Computed values

Task: estimate the DD-RSH-CAM result for ordered Sn0.5Si2.5N4 (Pm, #6) (strained +2.25% in shear between [010] and [001]).
Answer: median of the optical transition energies 12.04 eV

Q: What does PBE0 give for Rb2GeBr3Cl2I (P1, #1) (40% unlike-species pairs, Cm ordering)?
A: The median of the optical transition energies is 9.011 eV.

Task: estimate the HSE06+BSE result for RhAsS (Pmn21, #31).
Answer: median of the optical transition energies 3.588 eV

Q: What does mBJ give for CuBSSe (Cc, #9) (+1.6% (100) biaxial strain)?
A: The median of the optical transition energies is 6.088 eV.

Task: estimate the r2SCAN result for AlHf2NbO8 (I-4m2, #119) (-1.6% (001) biaxial strain).
Answer: median of the optical transition energies 8.763 eV, total energy per atom referenced to zero strain 7.994 meV per atom and ⟨σ_∥⟩ (tension positive) -6.487 GPa

Task: estimate the G0W0+BSE result for xenon (Xe) (Im-3m, #229) (at 1.5 gigapascals).
Answer: median of the optical transition energies 10.82 eV

Q: What does HSE06 give for Ca2ZrPbO6 (P21/c, #14) (in the unit cell of Sr2ZrPbO6)?
A: The median of the optical transition energies is 8.261 eV.

Q: What does r2SCAN give for wurtzite-derived zinc silicon nitride?
A: The median of the optical transition energies is 9.505 eV.

Task: estimate the r2SCAN+D3(BJ) result for FeO4 (C2/c, #15) (at 1.5 gigapascals).
Answer: median of the optical transition energies 2.100 eV

Task: estimate the r2SCAN+D4 result for Al2SeSCl2 (Pm, #6) (+1.2% uniaxial strain parallel to [010]).
Answer: median of the optical transition energies 8.075 eV

Task: estimate the LDA result for Mg4ZnHgAs4 (P3m1) (-1.5% uniaxial strain along [0001]).
Answer: median of the optical transition energies 2.921 eV, total energy per atom referenced to zero strain 1.333 meV per atom and uniaxial normal stress (compression negative) -1.397 GPa

Task: estimate the HSE06+BSE result for BS (Fmm2).
Answer: median of the optical transition energies 6.889 eV

Q: What does r2SCAN give for SrTiO3 (Imma) (remark: doubtful: two programs disagree under PBEsol)?
A: The median of the optical transition energies is 6.184 eV.

Q: What does GAM give for CdPbHg6Se8 (Pm, #6)?
A: The median of the optical transition energies is 3.143 eV.

Task: estimate the PBEsol result for perovskite zinc metagermanate (Pnma, #62).
Answer: median of the optical transition energies 8.951 eV

Q: What does HSE06+BSE give for lead metasilicate (PbSiO3) (Pmmn, #59) (in the unit cell of PbCO3)?
A: The median of the optical transition energies is 6.818 eV.

Task: estimate the r2SCAN result for LaYTa2O8 (P2, #3).
Answer: median of the optical transition energies 9.118 eV

Q: What does LAK give for Cs2AgSbF6 (Fm-3m, #225)?
A: The median of the optical transition energies is 9.684 eV.

Q: What does PBEsol give for HfTi3O8 (P422) (on the lattice of HfZr3O8)?
A: The median of the optical transition energies is 5.274 eV.

Task: estimate the TASK result for Sc2VAsO8 (I-4, #82).
Answer: median of the optical transition energies 7.747 eV

Task: estimate the PBEsol result for spinel ZnGa2O4 (Fd-3m).
Answer: median of the optical transition energies 9.365 eV

Task: estimate the PBEsol result for Cu3AgZn2Si2Te8 (C2) (+1% biaxial strain in the (010) plane, other dimensions held).
Answer: median of the optical transition energies 2.888 eV, total energy per atom referenced to zero strain 1.906 meV per atom and ⟨σ_∥⟩ (tension positive) 1.162 GPa

Q: What does vdW-DF2 give for Ca2MgSi2S7 (P-421m)?
A: The median of the optical transition energies is 6.507 eV.

Q: What does TASK give for Ca3Ga2O6 (I4/mmm, #139) (+2% uniaxial strain parallel to [100])?
A: The median of the optical transition energies is 10.66 eV.

Q: What does r2SCAN give for InGa6P4Sb3 (Cm, #8) (ε = +1.5% along [010], all other strain components zero)?
A: The median of the optical transition energies is 3.741 eV, the total energy per atom referenced to zero strain is 1.941 meV per atom and the uniaxial normal stress (compression negative) is 1.815 GPa.

Q: What does optPBE-vdW give for C2N2S (Cmce, #64)?
A: The median of the optical transition energies is 7.187 eV.

Q: What does r2SCAN give for RbBrI6 (C2/m, #12) (in the unit cell of CsBrI6) (remark: doubtful)?
A: The median of the optical transition energies is 3.086 eV.

Q: What does TASK give for CsTaAs2O8 (C2/m, #12)?
A: The median of the optical transition energies is 10.88 eV.

Q: What does r2SCAN give for CaAgSb (Pnma) (+1.5% biaxial strain in the (001) plane)?
A: The median of the optical transition energies is 2.894 eV, the total energy per atom referenced to zero strain is 2.725 meV per atom and the ⟨σ_∥⟩ (tension positive) is 1.147 GPa.

Q: What does r2SCAN give for chalcopyrite zinc tin phosphide (I-42d, #122) (+1% (001) biaxial strain)?
A: The median of the optical transition energies is 4.266 eV, the total energy per atom referenced to zero strain is 1.537 meV per atom and the ⟨σ_∥⟩ (tension positive) is 1.119 GPa.

Task: estimate the r2SCAN result for LaBiIn2O6 (Pmn21, #31) ((010) plane strained biaxially by +1%, remaining dimensions unchanged).
Answer: median of the optical transition energies 7.069 eV

Task: estimate the HSE06+BSE result for SrO (P63/mmc).
Answer: median of the optical transition energies 7.861 eV